First-principles data

ScAl7N8 in Cm, Ge on Al's site, an ordered alloy, on the 2a site with 4 N neighbours at a mean 1.91 Å by r2SCAN (remark: this charge state isn't settled) => distance between Ge and its nearest neighbor N in the 0 charge state 1.92 angstrom, off-center displacement of Ge (charge state 0) 0.07 angstrom, distance between Ge and its nearest neighbor N in the -1 charge state 1.99 angstrom, off-center displacement of Ge (charge state -1) 0.24 angstrom, distance between Ge and its nearest neighbor N in the -2 charge state 2.12 angstrom, off-center displacement of Ge (charge state -2) 0.30 angstrom
ordered Ga<sub>0.125</sub>Al<sub>0.875</sub>N in Cm, Ge on the Al site, an ordered alloy, on the 4b site with 4 N neighbours at a mean 1.89 Å by r2SCAN (remark: this charge state isn't settled) => distance between Ge and its nearest neighbor N in the 0 charge state 1.97 angstrom, off-center displacement of Ge (charge state 0) 0.17 angstrom, distance between Ge and its nearest neighbor N in the -1 charge state 2.00 angstrom, off-center displacement of Ge (charge state -1) 0.03 angstrom
silicon carbodiimide nitride in Aea2, Ge on the Si site by r2SCAN (remark: this charge state isn't settled) => distance between Ge and its nearest neighbor N in the +1 charge state 1.81 angstrom, off-center displacement of Ge (charge state +1) 0.04 angstrom, distance between Ge and its nearest neighbor N in the -2 charge state 2.01 angstrom, off-center displacement of Ge (charge state -2) 0.56 angstrom
ordered In<sub>0.125</sub>Al<sub>0.875</sub>N in Cm, Ge on the Al site, an ordered alloy, on the 4b site with 4 N neighbours at a mean 1.89 Å by DD-RSH-CAM (remark: this charge state isn't settled) => distance between Ge and its nearest neighbor N in the +1 charge state 1.84 angstrom, off-center displacement of Ge (charge state +1) 0.00 angstrom, distance between Ge and its nearest neighbor N in the -1 charge state 1.94 angstrom, off-center displacement of Ge (charge state -1) 0.04 angstrom
wurtzite gallium nitride, Ge on the Ga site by HSE06 => distance between Ge and its nearest neighbor N in the +1 charge state 1.88 angstrom, off-center displacement of Ge (charge state +1) 0.00 angstrom